intermediate in the aqueous cleavage of the B-O bond of BF2-OSi(OH)3 (a cluster model of borosilicate glass) by H2PO4⁻, 3 further explicit waters, etchant at 1 mol/L, associative path; at this point: adduct
functional: ωB97M-V/SMD//B3LYP-D4
WBI(B–O_leaving): 0.81
net atomic charge of the boron centre from intrinsic atomic orbitals: 1.00 e
IAO atomic charge on the departing O atom: -0.92 e

third transition state in the aqueous cleavage of the B-O bond of B(OH)2-OSi(OH)3 (a cluster model of borosilicate glass) by water, 2 further explicit waters, in pure water, associative path; at this point: H transfer
functional: ωB97M-V/SMD//B3LYP-D4
WBI(B–O_leaving): 0.57
net atomic charge of the boron centre from intrinsic atomic orbitals: 0.89 e
IAO atomic charge on the departing O atom: -0.84 e